Within PBEsol, open-framework Si (Si24) [Cmcm] is found to have a frequency of the lowest Γ-point optical mode (negative values denote imaginary frequencies) of 54.77 1/cm.
Within HSE06, trigonal Mg2Pd3Ga [P-3m1] (remark: doubtful: it includes the strain energy of another functional's geometry) is found to have a formation enthalpy of -0.87 eV atom⁻¹.
Within PET-MAD-S 1.6 (machine-learned potential), tetragonal La4Pd2Zn2BC [I4/mmm] (under uniaxial strain of +2.4% in the [100] direction) (remark: without LO-TO splitting) is found to have a highest phonon wavenumber at q = 0 (without LO–TO splitting) of 762 1/cm.
Within PBEsol+U, rhombohedral NiSnF6 [R-3] is found to have a calculated energy band gap of 3.15 eV.
tetragonal ordered Hf0.5Ti0.5O2 [P-421m] was studied in r2SCAN, where its frequency of the lowest Γ-point optical mode (negative values denote imaginary frequencies) equals 57.15 1/cm.
tetragonal YZrBi [I4/mmm] was studied in WC, where its average volume per atom equals 25.8 Å³/atom.
Within RPA@r²SCAN, monoclinic NbSnS4 [P2/m] (remark: doubtful: the cell and its end members may not have kept one structure) is found to have an energy relative to the composition-weighted average of SnS2 and NbS2 in their P-3m1 forms of 85.11 meV atom⁻¹.
Al4S2TeSe3 [P1] was studied in PBEsol, where its mean clamped-ion dielectric constant equals 6.106 and its long-wavelength index of refraction (isotropic average) equals 2.471.
Within r²SCAN+D3(BJ), trigonal Sn3PtS4Se4 [P3m1] is found to have a frequency of the lowest Γ-point optical mode (negative values denote imaginary frequencies) of 71.02 1/cm.
Within LAK, orthorhombic CeIrGa3 [Fmm2] is found to have a calculated energy band gap of 0.00 eV.
tetragonal Rb2CaCl4 [I4/mmm] was studied in PBEsol, where its CBM effective mass equals 0.44 m0.
orthorhombic ordered Pb2Ge1.5Si1.5 [Imm2] was studied in PBEsol, where its formation enthalpy equals 0.32 eV atom⁻¹.
rhombohedral InGaZnO4 [R3m] (under an applied pressure of 16 GPa) was studied in r2SCAN, where its average volume per atom equals 10.9 Å³/atom.
Within GLLB-SC, tetragonal CHN [I4mm] (under an applied pressure of 4.5 GPa) is found to have a calculated energy band gap of 8.95 eV.
Mn2FeGa [P4/mmm] was studied in r2SCAN (remark: doubtful: it relaxed to a cell whose proportions differ from the given one's by over 8%), where its vL (polycrystal) equals 5.576 km/s, its transverse wave speed cT in a polycrystalline solid equals 3.187 km/s and its ΘD (elastic) equals 444.0 K.
Within r2SCAN, orthorhombic CoPdAgIn [Pmmm] is found to have a calculated energy band gap of 0.00 eV.
monoclinic ScGaSb2S6 [Pm] was studied in PBEsol (remark: without LO-TO splitting), where its highest phonon wavenumber at q = 0 (without LO–TO splitting) equals 366 1/cm.
trigonal InGaPAs [P3m1] was studied in MACE-MPA-0 (machine-learned potential), where its frequency of the lowest Γ-point optical mode (negative values denote imaginary frequencies) equals 33.60 1/cm.
monoclinic Mg2Cd4S3Se3 [Cm] was studied in rev-vdW-DF2, where its calculated minimum direct energy gap equals 0.526 eV.
Hf2Al [I4/mmm] was studied in PBEsol, where its formation enthalpy equals -0.25 eV atom⁻¹.
rhombohedral Ca2BiSbO6 [R-3] was studied in SCAN+rVV10, where its average volume per atom equals 14.0 Å³/atom.
Within PBEsol, tetragonal Cs2MgSiS4 [I-42m] is found to have a directional harmonic mean hole mass ⟨1/mh*⟩⁻¹ of 1.512 m0, a polycrystalline shear modulus in the Voigt-Reuss-Hill approximation of 11.72 GPa, a Hill-averaged Young's modulus of 30.58 GPa, a C11 of 45.86 GPa and a C12 of 10.81 GPa.
Within r²SCAN+SOC, trigonal Lu3TeS2 [P-3m1] (lattice fixed to that of La3TeS2) is found to have a mean density of states in a window of roughly ±0.2 eV centred on EF of 0.639 states/eV per atom.
hexagonal SrAgSb [P-6m2] was studied in r2SCAN, where its mean density of states in a window of roughly ±0.2 eV centred on EF equals 0.151 states/eV per atom and its mean Fermi velocity ⟨vF⟩ equals 3.576 10⁵ m/s.
tetragonal BePbZnCdS4 [I-4] was studied in HSE06 (remark: doubtful: the cell and its end members may not have kept one structure), where its energy relative to the composition-weighted average of BePbZn2S4 and BePbCd2S4 in their I-42m forms equals -5.626 meV atom⁻¹.
InGaS2 [P21/m] (+0.8% biaxial strain in the (010) plane) was studied in r2SCAN, where its energy difference ΔE with respect to the unstrained lattice equals 0.420 meV atom⁻¹ and its average in-plane stress (tensile positive) equals 0.293 GPa.
orthorhombic ordered Mg0.25Zn0.75O [Cmmm] (-2.4% [100] uniaxial strain, lateral dimensions fixed) was studied in HSE06+BSE, where its BSE refractive index at 589 nm equals 2.070.
Within PBEsol, trigonal SrCa2O3 [P-3m1] is found to have an average volume per atom of 14.7 Å³/atom.
Within HISS, hexagonal SrPt3Ga2 [P6/mmm] is found to have a calculated energy band gap of 0.00 eV.
monoclinic AlB3P3As [Pm] was studied in SevenNet-l3i5 (machine-learned potential) (remark: without LO-TO splitting), where its highest phonon wavenumber at q = 0 (without LO–TO splitting) equals 810 1/cm.
Within MACE-MPA-0 (machine-learned potential), hexagonal Cd2MnTe3 [P63mc] (remark: not the ground state) is found to have an incompressibility of 38 GPa.
CsRbLi2Hg2S4 [Cmm2] was studied in evGW0@PBEsol, where its calculated energy band gap equals 4.07 eV.